{"compound": "electron-impact fragmentation of ZrHF3 gas into the cation ZrHF2⁺ and the atomic anion F⁻", "method": "CCSD(T)//ωB97X-D3(BJ)", "remark": "not checked against measurements", "thermodynamic threshold (T = 0 K) [eV]": 11.26}